Formula; Symmetry; System; Functional; Remark; Result
tetragonal Ta4Ir(100) slab; No. 87; slab thickness = 10.7 Å; DFT (r2SCAN); -; "mean nearest-neighbor separation 2.730 Å; film thickness t from the outermost nuclear positions 9.776 Å; shortest nearest-neighbor distance 2.672 Å"
ScTe4; P4/mcc; -; DFT (PBEsol); -; lowest optical phonon frequency at Γ (imaginary shown as negative) 53.84 cm-1
hexagonal PtPd5; No. 187; -; DFT (r2SCAN); -; "lattice parameter a 2.735 Å; c lattice constant 13.94 Å"
orthorhombic CaMg2S3(010) slab; No. 71; slab thickness = 8.1 Å; HISS; -; conduction band minimum below the vacuum level 1.55 eV
GaAl3As2Sb2; P-4m2; -; TASK; -; "theoretical widest gap in the density of states around E_F 1.777 eV; theoretical E_LUMO − E_HOMO 1.777 eV"
monoclinic Ag3BiSe4; No. 12; Sb(Se) (next to 4 Ag and 2 Bi), substitution level 1/16; DFT (PBEsol); -; energy of substitution 0.60 eV
hexagonal YCu3Ga2; No. 194; neutral V(Cu) (12-fold site), supercell of 36 atoms; hybrid DFT (HSE06); -; average DOS within approximately ±0.4 eV of the Fermi level 0.367 states/eV per atom
cubic Ba2TiSnO6; No. 225; -; WC; -; theoretical energy band gap 2.65 eV
monoclinic In2Te5; No. 12; two-dimensional crystal, 3 layers thick; r²SCAN+D3(BJ)-ATM; -; conduction band minimum below the vacuum level 4.05 eV
triclinic AgSe2O5; No. 2; neutral V(Se) (site 2 of 2), vs. pure elements, 32 atoms/cell; HSE06+D3(BJ); doubtful: it includes the strain energy of another functional's geometry; E_form 3.54 eV
monoclinic CsTiTe2; No. 15; -; r²SCAN+rVV10; -; net spin moment 0.25 μ_B/atom
MgMnTeO6; P312; neutral Mn interstitial, 27-atom cell; PBEsol+SOC; not the ground state; theoretical E_LUMO − E_HOMO 0.000 eV